crystal, symmetry, system, functional, result
Ti6C, Cmmm, on the lattice of Ti6O, HSE, density of states within about 0.2 eV of the Fermi energy 0.535 states/eV per atom
MgCN2 (magnesium carbodiimide), "P63/mmc, no. 194", -, HISS, theoretical Eg (direct) 6.074 eV